Within DFT-r2SCAN, Th$_{5}$Sc$_{3}$ (P4/mmm, #123) is found to have a states at the Fermi level of 1.28 per eV per atom.
V$_{7}$Ru$_{5}$ (Cmmm, #65) was studied in DFT-r2SCAN, where its states at the Fermi level equals 0.88 per eV per atom.
RuAuSb$_{6}$ (C2/m, #12) was studied in r2SCAN+rVV10, where its states at the Fermi level equals 0.44 per eV per atom.
Within DFT-r2SCAN, RhPd$_{5}$In$_{2}$ (Pbam, #55) is found to have a states at the Fermi level of 0.91 per eV per atom.
Within DFT-r2SCAN, CaLa$_{3}$Zn$_{2}$ (Pmc2$_{1}$, #26) is found to have a states at the Fermi level of 0.77 per eV per atom.
Nb$_{4}$MnRh$_{5}$ (P4/mmm, #123) was studied in DFT-r2SCAN, where its states at the Fermi level equals 0.77 per eV per atom.
Within DFT-r2SCAN, Li$_{4}$AgAl (Immm, #71) is found to have a states at the Fermi level of 0.28 per eV per atom.
LaRhCuGaSn (P4/nmm, #129) was studied in DFT-r2SCAN, where its states at the Fermi level equals 0.45 per eV per atom.
TaSe$_{2}$S (Cmcm, #63) was studied in r2SCAN+rVV10, where its states at the Fermi level equals 0.37 per eV per atom.
La$_{3}$Fe$_{2}$Ge$_{7}$ (Cmmm, #65) was studied in DFT-r2SCAN, where its states at the Fermi level equals 0.50 per eV per atom.
Ca2PtCu (Amm2) was studied in DFT-r2SCAN, where its states at the Fermi level equals 0.33 per eV per atom.
Sr$_{2}$Pt$_{4}$Zn$_{3}$Sb (P-4m2, #115) was studied in DFT-r2SCAN, where its states at the Fermi level equals 0.32 per eV per atom.
Within DFT-r2SCAN, Pd$_{5}$AuBi (P4/mmm, #123) is found to have a states at the Fermi level of 0.56 per eV per atom.
Within DFT-r2SCAN, Ti$_{4}$MnCo (P4/mmm, #123) is found to have a states at the Fermi level of 0.92 per eV per atom.
TaNb$_{5}$C$_{6}$ (C2/m, #12) was studied in DFT-r2SCAN, where its states at the Fermi level equals 0.33 per eV per atom.
Within DFT-r2SCAN, Ca2GaGe2 (P4/mbm) is found to have a states at the Fermi level of 0.39 per eV per atom.
Within DFT-r2SCAN, CaRh$_{3}$SnSi (P-6m2, #187) is found to have a states at the Fermi level of 0.31 per eV per atom.
Within DFT-r2SCAN, AgSbSeS (P4/mmm, #123) is found to have a states at the Fermi level of 0.23 per eV per atom.
Within r2SCAN+rVV10, RhTi$_{2}$Se$_{6}$ (C2/m, #12) is found to have a states at the Fermi level of 0.24 per eV per atom.
Within DFT-r2SCAN, Mg$_{2}$Pd$_{3}$Zn$_{3}$ (Pmmm, #47) is found to have a states at the Fermi level of 0.32 per eV per atom.
Within DFT-r2SCAN, Ni$_{4}$PdIn (F-43m, #216) is found to have a states at the Fermi level of 0.74 per eV per atom.
La$_{3}$ScMg$_{2}$ (P4/mmm, #123) was studied in DFT-r2SCAN, where its states at the Fermi level equals 1.21 per eV per atom.
Y$_{2}$RhB$_{10}$ (Pbam, #55) was studied in DFT-r2SCAN, where its states at the Fermi level equals 0.15 per eV per atom.
Mg$_{6}$AgIn$_{5}$ (Cmmm, #65) was studied in DFT-r2SCAN, where its states at the Fermi level equals 0.36 per eV per atom.